## SrMg5 (space group #123)
r²SCAN results
density of states within about 0.4 eV of the Fermi level: 0.466 states/eV per atom